compound  space group  case  functional  remark  result
excess chlorine atom in a-W₂N  -  in one cell, at the highest saddle of the easiest endless path, with nearby atoms W 2.38, W 2.39, W 2.46, N 2.54, N 2.58, N 2.63, W 2.84, W 2.89, W 2.97 Å away  r2SCAN  a learned potential made the glass  net Bader charge of the chlorine atom -0.68 e; approximate partial atomic volume of chlorine 16.7 Å3; displacement of the most displaced host atom (N) 1.79 Å
TiN  Fm-3m  Be migration by the vacancy mechanism, on N's site, paired with a vacancy of N  optB86b-vdW on r2SCAN geometries  the same calculation in r2SCAN missed its lab check  activation energy of diffusion at a fixed vacancy concentration 2.20 eV
Ge–H bond of GeH(SiH₃)₂–H, a SiGe cluster model, cleaved by OH⁻ with N(CH₃)₄⁺ in water  -  adduct-free direct pathway, 1 M etchant as a preformed complex, 3 added explicit waters  PBE0-D3(BJ)/SMD//B3LYP-D4  this method missed its lab check; rough, as its top isn't a saddle; ωB97M-V's barriers for Ge and SiGe are far above those from measured etch rates  Gibbs energy of activation at 25 °C taken as the largest increase from the reactants or any preceding minimum 130.6 kJ/mol; decadic logarithm of the Eyring–Polanyi rate per bond in s⁻¹ at 25 °C with the pre-formed etchant complex at 1 mol dm⁻³ -10.1
amorphous indium zinc oxide with an atomic In:Zn ratio of 1:3  -  In atom (neighbours O at 2.08, 2.15, 2.24 and 2.31 Å; H at 1.76 Å; nearest metal Zn at 2.95 Å; 1.76 Å from the defect) at interstitial H (charge -1; as H on metal; nearest metals In at 1.8 Å, Zn at 2.5 Å, Zn at 2.6 Å, Zn at 2.7 Å and Zn at 3.2 Å)  LAK ΔSCF on r2SCAN geometries  not checked against measurements; a learned potential made the glass; usually not the lowest form at this charge; without the cell's charged background, about 0.2 eV higher per unit of positive charge  In 3d core-level shift (CLS) from the mean In binding energy in the pristine film -0.31 eV
HF-mediated Ti–O bond scission in the TiO₂ model cluster Ti(OH)₃-OTi(OH)₃ in water  -  no added explicit waters, c(etchant) = 1 mol dm⁻³, path starting with coordination of the new group to the metal  r2SCAN-D4/SMD//B3LYP-D4  this method missed its lab check; includes the metal's uptake of water; the metal may hold too few waters; forms with a further bridge, which can be much lower, were left out  free energy of the pre-reaction complex with respect to the isolated reactants at 25 °C -14.1 kJ/mol; ΔG at 25 °C from the separated reactants to the first transition state (Ti–F bond formation with hydrogen transfer) -10.7 kJ/mol; Gibbs free energy of the first intermediate (bond intact, new non-water ligand on the metal) relative to the separated reactants at 25 °C -51.5 kJ/mol; free energy at 25 °C of the second activated complex (2 hydrogen transfers) relative to the sum of the individual reactant free energies 12.4 kJ/mol; Gibbs free energy change at 25 °C from the separated reactants to the second intermediate, with the bond intact and a new non-water ligand on the metal center -18.0 kJ/mol; free energy of the third transition state (Ti-O bond breaking) with respect to the isolated reactants at 25 °C -8.5 kJ/mol
alpha-Al₂O₃  -  iridium dopant on an aluminum site, charge +2, spin 1, about C1 symmetry, nucleus: O with 3 Al at 1.91 to 2.12 Å and 1 Ir at 1.96 Å, 1.96 Å from the atom with the most spin  HSE06  -  isotropic hyperfine parameter a for ¹⁷O -4.05 MHz; ¹⁷O anisotropic HFCC A_aniso (A∥ = A_iso + 2A_aniso) -6.30 MHz; e²qQ/h for ¹⁷O -4.77 MHz; η_Q 0.42; atomic spin population (Voronoi partitioning) 0.064 electrons; net s-electron spin within the atom's projector augmented-wave sphere 0.001 electrons
(101)-oriented α-cristobalite SiO₂ with 4.9 × 10¹⁴ surface F atoms/cm²  -  Cl atom (bonded to Ta; Cl-Ta 2.32 Å; one of 4 alike) of intact adsorbed TaCl5, adsorbed at an areal density of 0.61/nm²  r2SCAN on r2SCAN+rVV10 geometries  -  Cl Bader charge (ground state) -0.51 e; q_Bader(Cl) with the core hole (hole charge included) 0.10 e; Bader electrons gained by the adsorbate upon core-hole creation (overestimates the charge transfer) 0.05; CLS_max − CLS_min for Cl 2p3/2 over like atoms (initial state) 0.05 eV
tetragonal AlTi  P4/mmm  L10 phase, relaxed tension in the [100] direction  PBEsol  past the first instability in r2SCAN  σ_true (tension, ε = 15%) 17.1 GPa; σ_true (tension, ε = 16.2%) 17.7 GPa; σ_true (tension, ε = 17.5%) 18.0 GPa; σ_true (tension, ε = 18.1%) 17.8 GPa
slab model of the monoclinic HfO₂ (1̄11) surface (P21/c, free-standing, 6 cation layers)  -  2 H₂O adsorbed on each face and 2 Y for Hf with 1 V_O, all per 44 Å² cell, dopants in the first cation plane at a face  PBEsol on r2SCAN+rVV10 geometries  not checked against measurements; includes a lasting rearrangement of the host; sensitive to the arrangement of H  change in E_vac(dopant side) − E_vac(far side) due to doping -0.38 eV
zinc blende GaN with Li on 8.33% of the cation sites and Ta on 8.33% of the cation sites  -  stress-free, one quasi-random Ga40Li4Ta4N48 cell  HSE06 on r2SCAN+rVV10 geometries  not checked against measurements  ΔE_VBM with respect to the wurtzite phase (aligned at anion sites) 0.46 eV; CBO with respect to the wurtzite phase (anion-aligned, positive if higher than in wurtzite) 0.32 eV
initially bare amorphous HfO2, then modified (O replaced by 2 F: 7.5 per nm²)  -  recoil ejection of HfF from the surface, kick along the outward normal to the group HfF as a whole, which has 1 Hf-O and 5 Hf-F bonds to the surface and whose Hf lies 2.21 Å below the highest atom, 1.19 nm² cell at 0 K, one trajectory after a recoil of 15.19 eV, the departing fragment being the kicked atoms with any ligands that hung on them, less any that have broken away  r2SCAN molecular dynamics  may be off, as the trajectory didn't conserve energy well; a learned potential made the glass  surface-normal kinetic energy of the escaping fragment at 14.75 fs 13.52 eV; surface-normal kinetic energy of the escaping fragment at 27.58 fs 10.97 eV; surface-normal kinetic energy of the escaping fragment at 46.87 fs 7.26 eV; surface-normal kinetic energy of the escaping fragment at 65.16 fs 5.50 eV; surface-normal kinetic energy of the escaping fragment at 87.57 fs 3.92 eV; surface-normal kinetic energy of the escaping fragment at 116.18 fs 3.15 eV
reaction Co(acac)2* + H* → Co(acac)* + Hacac* on Co/Si-terminated CoSi2(110)  -  Hacac: acetylacetone (enol), acac: acetylacetonate  harmonic transition-state theory on rev-vdW-DF2  this method missed its lab check on barriers; a lower path, on which other bonds change too, may exist; only an estimate, as no saddle converged  log10(k_f/s⁻¹) at 200 °C, per site at unit coverages -9.1; log10(k_f/s⁻¹) at 300 °C, per site at unit coverages -5.1; log10(k_f/s⁻¹) at 400 °C, per site at unit coverages -2.4; log10(k_rev/s⁻¹) at 300 °C, per site at unit coverages -14.1